Simulation summary

0.25 ML O(fcc)/Ir(111)-(2×2), surface Ir atom (bonded to 9 Ir, and to O of the adsorbate; 1.2 Å below the adsorbate-free surface's top heavy atom) beside reacted H2O2 (split into 2 × OH (on Ir)), areal coverage of 0.98 per square nanometer / r²SCAN on r²SCAN+rVV10 geometries (remark: other products may be lower) / net Bader charge of the iridium atom in the ground state: 0.23 e / q_Bader(Ir) with the core hole (hole charge included): 0.05 e